Calculated properties

a-HfAl2O5, reaction Al-O + H2 → Al-H + H-O of one molecule with one Al-O bond, at one 1.79 Å bond picked as typical, with the attacked Al bonded to 4 O, and the leaving O to 2 Al and 2 Hf at angles of 107°, 109° and 110° to the bond, at the transition state; r2SCAN+rVV10 (remark: a learned potential made the glass; other bonds change too; the attacked bond doesn't fully break); Bader charge of the attacked Al: 2.49 e; Bader charge of the leaving O: -1.44 e; Bader charge of the molecule's attacking H: -0.49 e; Bader charge of the transferred H: 0.40 e
amorphous LaAlO3, reaction Al-O + H2O → Al-OH + H-O of one molecule with one Al-O bond, at one 1.78 Å bond picked as typical, with the attacked Al bonded to 4 O, and the leaving O to 2 Al and 1 La at angles of 114° and 122° to the bond, in the product; r2SCAN+rVV10 (remark: a learned potential made the glass; other bonds change too); Bader charge of the attacked Al: 2.48 e; Bader charge of the leaving O: -1.46 e; Bader charge of the molecule's O: -1.45 e; Bader charge of the transferred H: 0.61 e
a-Al2SiO5, reaction Al-O + NH3 → Al-NH2 + H-O of one molecule with one Al-O bond, at the transition state for one representative 1.8 Å Al–O bond, attacked Al coordinated by 4 O, leaving O by 3 Al at 123° and 127° to that bond; r2SCAN+rVV10 (remark: a learned potential made the glass; other bonds change too; the attacked bond doesn't fully break); Bader charge of the attacked Al: 2.51 e; Bader charge of the leaving O: -1.58 e; Bader charge of the molecule's N: -1.67 e; Bader charge of the transferred H: 0.63 e
a-Al3O3N, reaction Al-O + H2 → Al-H + H-O of one molecule with one Al-O bond, at one 1.79 Å bond picked as typical, with the attacked Al bonded to 2 O and 2 N, and the leaving O to 3 Al at angles of 119° and 139° to the bond, before the molecule comes; r2SCAN+rVV10 (remark: a learned potential made the glass); Bader charge of the attacked Al: 2.44 e; Bader charge of the leaving O: -1.68 e
a-Zr2Al2O7, reaction Al-O + H2 → Al-H + H-O of one molecule with one Al-O bond, before adsorption, representative 1.83 Å Al–O bond, attacked Al with 5 O neighbours, leaving O with 2 Al + 1 Zr neighbours at 105°, 152° to the bond; r2SCAN+rVV10 (remark: a learned potential made the glass); Bader charge of the attacked Al: 2.51 e; Bader charge of the leaving O: -1.54 e